DFT results

## β-Sn₃N₄ [P6₃/m]
DFT-PBE results
remark: doubtful: the gap is so narrow that the bands may be inverted
electron effective mass: 0.10 mₑ

## rhombohedral BiAl₃O₆ [R3]
DFT-PBEsol results
density: 6.364 g/cm3
mean nearest-neighbour (NN) spacing: 1.931 Å
unit-cell edge length a: 5.100 Å
lattice constant c: 13.41 Å
mean distance between the bismuth site and the 6 closest atoms: 2.377 Å

## rock-salt CdTe [Fm3̄m], in the HgTe lattice
DFT (LDA) results
shear sound speed (polycrystalline): 1.877 km s⁻¹
θ_D^el: 210.2 K
experiment: unstrained CdTe (sphalerite, F-43m): Debye temperature = 163 K (0 K); unstrained CdTe (zincblende, F-43m): transverse speed of sound = 1.7 km/s (300 K)

## WMoS₄, freestanding sheet
DFT-PBE results
valence band maximum below the vacuum level: 5.85 eV

## trigonal SnSi₅ [P3m1], +0.5% biaxial strain parallel to (0001)
GFN1-xTB (tight binding) results
strain energy: 0.522 meV atom⁻¹
direction-averaged in-plane stress σ_ip (positive for tension): 0.734 GPa

## orthorhombic CaMgMnO₄ [Fmm2]
DFT-PBEsol results
formation energy per atom: -2.33 eV atom⁻¹

## cubic WRuSi [F4̄3m]
MACE-MPA-0 (machine-learned potential) results
formation energy per atom: -0.12 eV atom⁻¹

## Al2AsBi [P3m1]
PET-MAD-S 1.6 (machine-learned potential) results
atomic volume: 27.4 Å³ per atom

## tetragonal TiZrSi₂O₈ [I4̄m2]
DFT-PBEsol results
density: 4.326 g/cm3
mean nearest-neighbour (NN) spacing: 1.703 Å
unit-cell edge length a: 6.471 Å
lattice constant c: 5.926 Å
mean distance between the titanium site and the 8 closest atoms: 2.116 Å

## monoclinic SnGeSi₁₀ [Cm], -3% biaxial strain in (100), no Poisson relaxation
DFT-r2SCAN results
remark: doubtful
electron effective mass: 0.30 mₑ

## rhombohedral Ga₃B₂Sb₅ [R3m]
PET-OMAD-S (machine-learned potential) results
atomic volume: 23.9 Å³ per atom

## monoclinic PtPd₂CoSi₄ [Pm]
DFT-PBE results
atomic volume: 14.2 Å³ per atom

## trigonal Al₄Se₃S [P3m1]
DFT-HSE06 results
computed energy band gap: 1.95 eV

## monoclinic SnSi₅C₆ [C2], +2.4% biaxial strain parallel to (100)
SevenNet-0 (machine-learned potential) results
strain energy: 17.27 meV atom⁻¹
direction-averaged in-plane stress σ_ip (positive for tension): 9.937 GPa

## trigonal Co₆Pd [P3̄m1], +0.75% biaxial strain parallel to (0001)
PET-OMat-S (machine-learned potential) results
strain energy: 1.491 meV atom⁻¹
direction-averaged in-plane stress σ_ip (positive for tension): 2.698 GPa

## cubic MnRhNiSn [F4̄3m]
DFT-r2SCAN results
net magnetic moment μ: 1.24 μB/atom
experiment: MnRhNiSn (L2_1 Heusler, Fm-3m): saturation moment per atom = 1.01 μB

## rhombohedral BaB₂ZrO₆ [R3̄], +1% biaxial strain parallel to (0001)
optB88-vdW results
electron effective mass: 1.17 mₑ

## monoclinic B₆N₅As [Cm]
PBE+D3 results
formation energy per atom: -0.79 eV atom⁻¹

## R8 Si [R3̄], at 7.5 GPa
EDIP (force field) results
min. optical phonon freq. at Γ (imag. as negative): -82.90 1/cm

## hexagonal HfRuN₂ [P6̄m2]
PET-OMat-S (machine-learned potential) results
remark: without LO-TO splitting
maximum zone-center phonon frequency (no LO-TO splitting): 417 1/cm

## Ir3Ni3GeSi2 [P-6], -0.75% biaxial strain in the (0001) plane
DFT-PBE results
atomic volume: 12.7 Å³ per atom

## tetragonal Sn₃Zn₃As₄ [P4̄2m], at 2 GPa
DFT-PBE results
atomic volume: 25.5 Å³ per atom

## scheelite-type HfGeO₄
DFT-PBEsol results
remark: doubtful
directionally averaged hole effective mass (harmonic mean): 1.376 mₑ

## NbWTe4 [P-6m2], -3% biaxial strain in the (0001) plane
DFT-PBE results
density of states N(E) averaged over approximately E_F ± 0.2 eV: 0.724 states/eV per atom